DFT results

With LDA, we obtain for polar orthorhombic (Pca21) HfO2 with La on 12.5% of the cation sites and compensating vacancies on 3.12% of the O sites (clamped to the polar phase's (111) plane at +2% biaxial strain, in its own lowest orientation, one quasi-random Hf28La4O62 cell) (remark: not checked against measurements; the best-oriented polar phase is strongly distorted) a relative energy ΔE (vs. monoclinic film) of -13.1 meV per formula unit.
With PBEsol, we obtain for charge-compensated Sc-doped tetragonal ZrO2 (P42/nmc) with Sc on 12.5% of cation sites and vacancies on 3.12% of O sites (polar-phase (111) in-plane lattice, ε∥ = +2%, this phase in its lowest-energy epitaxial orientation, single quasirandom Zr28Sc4O62 supercell) (remark: the same calculation in r2SCAN+rVV10 missed its lab check; the tetragonal cell is distorted, and is tetragonal only on average) a relative energy ΔE (vs. monoclinic film) of -21.9 meV per formula unit.
With LDA, we obtain for charge-compensated Ga-doped tetragonal Hf0.5Zr0.5O2 (P42/nmc) with Ga on 12.5% of cation sites and vacancies on 3.12% of O sites (polar-phase (111) in-plane lattice, ε∥ = -2%, this phase in its lowest-energy epitaxial orientation, single quasirandom Hf14Zr14Ga4O62 supercell) (remark: the same calculation in r2SCAN+rVV10 missed its lab check; the monoclinic phase is strongly distorted; the tetragonal cell is distorted, and is tetragonal only on average) a relative energy ΔE (vs. monoclinic film) of -52.4 meV per formula unit.